Simulation summary

crystal  case  method  remark  result
reaction BBrI2(g) + e⁻ → BBrI⁺(g) + I(g) + 2e⁻  -  B2GP-PLYP-D3(BJ)//ωB97X-D3(BJ)  not checked against measurements  minimum energy thermochemically required for the reaction at 0 K 10.23 eV
e + ScS → Sc+ + S- + e (ion-pair production, gas phase)  -  CCSD(T)//ωB97X-D3(BJ)  not checked against measurements  minimum energy thermochemically required for the reaction at 0 K 9.33 eV
gas-phase reaction Ta(NtBu)(NEtMe)3 → Ta(NtBu)H(NEtMe)2 + MeN=CHMe  -  ωB97M-V//PBE0-D3(BJ)  not checked against measurements  molar enthalpy of reaction, Δ_rH_m, at 298 K 163.1 kJ/mol; free energy change ΔG for the reaction at 298 K, 1 bar 106 kJ/mol; free energy change ΔG for the reaction at 500 K, 1 bar 64 kJ/mol; free energy change ΔG for the reaction at 700 K, 1 bar 22 kJ/mol
loss of F⁻ from gaseous SeOF4⁻ to give SeOF3  -  ωB97M-V//ωB97X-D3(BJ)  not checked against measurements  E_diss at 0 K 3.47 eV
otherwise clean Si(001)-2×1, with one C atom in the nearest like top site that isn't bonded to the site  reaction SiH3* → SiH2* + H* (decomposition of an adsorbed fragment; the group's H moves to a surface Si atom that is three or more bonds from its site, and its Si atom bonds to a surface Si atom that is bonded to its site) at the two atoms of one dimer (Si-SiH3 and Si-H), 2.36 nm² cell  RPBE//r2SCAN+rVV10  not checked against measurements; a bare dimer is flat rather than buckled in some state  reaction energy into the product at the optimal site identified -0.61 eV
an isolated pair of neutral Li and Mn atoms  lowest electronic state found, spin-unrestricted  scalar-relativistic MP2  unlike r2SCAN's  difference between the numbers of majority- and minority-spin electrons at 0.45 Å 2; difference between the numbers of majority- and minority-spin electrons at 0.5 Å 2; difference between the numbers of majority- and minority-spin electrons at 0.6 Å 2; difference between the numbers of majority- and minority-spin electrons at 0.7 Å 2; difference between the numbers of majority- and minority-spin electrons at 0.8 Å 2; difference between the numbers of majority- and minority-spin electrons at 0.9 Å 2
amorphous In-Ga-Zn oxide (In:Ga:Zn = 3:1:2)  O atom (neighbours Zn at 1.97 Å (which has 4 O), Zn at 1.99 Å (5 O), Zn at 2.00 Å (4 O), Ga at 2.04 Å (5 O)), defect-free, quenched sample 2  HSE06 ΔSCF on r2SCAN geometries  not checked against measurements; a learned potential made the glass  ΔEB(O 1s) with respect to the pristine-film O average -0.65 eV
structurally distorted (100)-oriented cubic TaN with a bare surface  C atom (bonded to H and 2 O, and to N of the surface) of intact adsorbed HCOOH, adsorbed at an areal density of 0.65/nm²  PBEsol ΔSCF on r2SCAN+rVV10 geometries  not checked against measurements; the thin slab distorts; the surface is metastable, as it has a lower form; the slab is probably too thin, so it may be 0.4 eV off; at best metastable, as a reacted form is lower  work-function-corrected C 1s binding-energy shift (φ of the adsorbate-free surface added) relative to C coordinated by H and 2 O in the free HCOOH molecule -3.50 eV
non-crystalline InGaZnO4  O atom (bonded to 1 In, 1 Ga and 1 Zn; 2.56 Å from the defect) at interstitial H (charge +1; as a hydroxyl; nearest metals Ga at 2.4 Å, Zn at 2.4 Å, Zn at 2.5 Å, Zn at 2.8 Å and Ga at 2.9 Å)  DFT-r2SCAN  such values missed their lab check; a learned potential made the glass  NQCC C_Q for ¹⁷O -2.93 MHz; asymmetry ηQ of the quadrupole coupling tensor 0.39
wurtzite GaN with 8.33% B on the cation sublattice  (0001) film, +3% biaxial strain, one Ga44B4N48 SQS  r2SCAN+rVV10  not checked against measurements  thickness-extensional coupling factor squared, k_t² 3.2 %
GaN (wurtzite), Si content 12.5% of cation sites, compensating cation vacancies 4.17% of cation sites  cell and ions relaxed to zero stress, one Ga40Si6N48 SQS cell, single ferroelectric domain  DFT-HSE06  the same calculation in r2SCAN+rVV10 missed its lab check  piezoelectric strain coefficient d33 2.7 pm/V; piezoelectric strain coefficient d31 -1.3 pm/V; piezoelectric strain coefficient d15 -3.0 pm/V; effective thin-film piezoelectric constant d33,f, clamped in plane, along c 2.09 pm/V
reaction Co(CO)4(g) → Co(s) + 2 C(s) + 2 CO2(g)  -  RPBE//rev-vdW-DF2  this method missed its lab check, putting depositions too far uphill  ΔE_elec of reaction -2.08 eV; Gibbs free energy of reaction at 200 °C and 1 bar partial pressure of each gas -2.15 eV; Gibbs free energy of reaction at 300 °C and 1 bar partial pressure of each gas -2.17 eV; Gibbs free energy of reaction at 400 °C and 1 bar partial pressure of each gas -2.19 eV
CH2NH2(ads) → CH2(ads) + NH2(ads) on Ni(111)  -  optB88-vdW//rev-vdW-DF2  the same calculation in rev-vdW-DF2 missed its lab check  activation barrier relative to the adsorbed reactant 1.15 eV
gas-phase reaction InH3(AsH3) → InH3 + AsH3  -  a collision-limit estimate on r2SCAN-D4//PBE0-D3(BJ)  not checked against measurements  log10 of an upper bound on the high-pressure rate constant in s⁻¹ at 200 °C 11.9; log10 of an upper bound on the high-pressure rate constant in s⁻¹ at 300 °C 12.5; log10 of an upper bound on the high-pressure rate constant in s⁻¹ at 400 °C 12.9
gas-phase dissociative ionization e⁻ + ZnCl2(PMe3) → ZnCl2⁺ + PMe3 + 2 e⁻  -  r2SCAN-D4//ωB97X-D3(BJ)  not checked against measurements  minimum energy thermochemically required for the reaction at 0 K 12.38 eV
interstitial O near the interface of amorphous SiO2 on amorphous InGaZnO4  0.4 Å into the amorphous InGaZnO4 from interface 2, bonded to 1 O + 1 Si at charge +1, bonded to 1 Si + 1 Zn at charge -2  TASK  one site in one model; the glass itself may hold the carrier; the defect moves or rebonds away from this site; not converged with the cell's size; the same calculation in HSE06 missed its lab check  0/-2 CTL referenced to the VBM of amorphous InGaZnO4 0.60 eV